compound, symmetry, method, remark, formation energy referenced to the I-4 phases of RbK2ReO4 and RbNa2ReO4 [meV per atom]
RbKNaReO4, I-4, revPBE0, doubtful: the cell and its end members may not have kept one structure, -15.12